The (110) surface of CuPtSb [F-43m] (6.4 Å film) was studied in r2SCAN meta-GGA, where its γ_surf equals 0.93 J/m2.
Within HSE06 hybrid DFT, a thin (0001)-oriented layer of Ni3Rh2 (about 10 Å thick ({111} on the underlying cubic axes), with Cu for the outermost Ni) is found to have a net magnetization of 0.33 Bohr magnetons per atom.
Within DFT (PBEsol), the (001) SnGeO4 surface [Pmmm] (9.8 Å film) is found to have an IP of 6.76 eV.
Within rev-vdW-DF2, Sn3Hf2S9Se [Cm] is found to have a directionally averaged hole effective mass (harmonic mean) of 0.614 m_0.
A neutral P vacancy in SrCuP [P-6m2] (24-atom cell, from the pure elements) was studied in HSE06 hybrid DFT (remark: doubtful: it includes the strain energy of another functional's geometry), where its defect formation enthalpy ΔHf equals 3.73 eV.
PdCo2Si2 [P4/mbm] was studied in DFT (PBEsol), where its electronic density of states near the Fermi level (within about 0.4 eV) equals 0.546 states/eV per atom.
Within TPSS, MoNbN2 [P63/mmc] is found to have an electronic density of states near the Fermi level (within about 0.4 eV) of 0.285 states/eV per atom.
the (110) Zr4N surface [Cmce] (5.6 Å film) was studied in HSE06 hybrid DFT (remark: doubtful: it includes the strain energy of another functional's geometry), where its γ_surf equals 2.33 J/m2.
AgAuZr2 [P4/mmm] was studied in EAM (force field), where its VRH shear modulus G equals 25.77 GPa, its Young's modulus (Voigt–Reuss–Hill average) equals 72.31 GPa, its C11 equals 178.1 GPa, its C12 equals 86.82 GPa, its C13 equals 114.7 GPa and its C33 equals 132.2 GPa.
Within PET-OMAD-S (machine-learned potential), a neutral Zr vacancy (site 1 of 2) in Zr3In [I4/mmm] (36-atom cell, Zr-rich) is found to have a defect formation enthalpy ΔHf of 2.04 eV.
A neutral Al vacancy (site 1 of 3) in Ga4Al3As6Sb [Cm] (56-atom cell, from the pure elements) was studied in PET-OMat-S (machine-learned potential), where its defect formation enthalpy ΔHf equals 2.73 eV.
The (100) surface of Y2Pt2In [P4/mbm] (15.4 Å film) was studied in r2SCAN+SOC (remark: doubtful), where its electronic density of states near the Fermi level (within about 0.2 eV) equals 0.569 states/eV per atom.
Within GW (G0W0@PBEsol), the (100) VNa2KO4 surface [I-42m] (8.6 Å film) is found to have a computed band gap of 6.35 eV.
The point defect Ti_Si in Hf5Si3 [P63/mcm] (1 in 12) was studied in PET-MAD-S 1.6 (machine-learned potential), where its substitution energy equals 2.90 eV.
Within HISS, the (010) In2HgCu2S5 surface [Cm] (5.9 Å film) is found to have a computed band gap of 0.71 eV.
AuLaGe [P-6m2] was studied in r2SCAN meta-GGA, where its electronic density of states near the Fermi level (within about 0.2 eV) equals 0.553 states/eV per atom and its mean magnitude of the group velocity on the Fermi surface equals 3.121 10⁵ m/s.